Simulation summary

We ran HSE06 on SrCaV2O7 (C2, monoclinic) and found that its theoretical smallest direct gap is 5.169 eV, its shear modulus (Hill average) is 29.29 GPa, its Young's modulus (Hill average) is 77.19 GPa, its Poisson's ratio (Hill average) is 0.318, its longitudinal speed of sound in a polycrystal is 5.753 km/s and its transverse speed of sound in a polycrystal is 2.973 km/s.